Calculated properties

- Be2AlPSe2 (P63mc): r2SCAN with the gap of HSE06, with independent particles largest principal refractive index at 450 nm 2.75
- TaSbO4 (C2/c, No. 15): r2SCAN with the gap of HSE06, with independent particles largest principal refractive index at 450 nm 2.57
- zinc molybdate (ZnMoO4) (C2/m, No. 12): r2SCAN with the gap of HSE06, with independent particles largest principal refractive index at 450 nm 2.34
- Ba3Pb3TiNb4O18 (R3m, No. 160): r2SCAN with the gap of HSE06, with independent particles largest principal refractive index at 450 nm 2.51